## ordered ZnSe0.4Te0.6 (R3m)
DFT (r2SCAN) results
remark: without LO-TO splitting
highest phonon wavenumber at q = 0 (without LO–TO splitting): 225 cm-1

## Rb2Sb2SSe3 (P1)
DFT-PBEsol results
cell volume per atom: 34.7 Å³ per atom

## La3YO (Pm-3m), P = 0.5 GPa
r2SCAN+SOC results
electronic density of states near the Fermi level (within about 0.2 eV): 0.785 states/eV per atom

## LaAgAs (P63/mmc)
optPBE-vdW results
electronic density of states near the Fermi level (within about 0.2 eV): 0.936 states/eV per atom

## CrTiSi3C5 (P3m1)
r2SCAN+rVV10 results
cell volume per atom: 11.1 Å³ per atom

## orthorhombic LaYO3 (Pnma), P = 3 GPa
DFT-PBEsol results
softest optical mode frequency at q = 0 (negative if unstable): 65.25 cm-1
⟨ε_∞⟩: 4.672
isotropically averaged refractive index n(λ → ∞): 2.162

## RbNaPtF6 (P312)
r2SCAN+SOC results
remark: doubtful
electron band mass: 6.54 mₑ

## KYTe2 (P-3m1)
SG4 results
calculated minimum direct band gap: 1.626 eV

## AgCuBi (I4mm), at the lattice parameters of AgCuIn
hybrid DFT (HSE06) results
electronic density of states near the Fermi level (within about 0.2 eV): 0.259 states/eV per atom
mean magnitude of the group velocity on the Fermi surface: 12.15 10⁵ m/s

## NaBaSrO6I (F-43m)
r2SCANh+SOC results
remark: doubtful: the cell and its end members may not have kept one structure
enthalpy of mixing ΔH_mix from the Fm-3m end members NaBa2O6I and NaSr2O6I: 7.582 meV/atom

## CsRbAuBi (Ama2)
PET-OMAD-S (machine-learned potential) results
softest optical mode frequency at q = 0 (negative if unstable): 26.22 cm-1

## RbAu3Te2 (P-3m1)
r2SCAN+rVV10 results
E_f: -0.34 eV/atom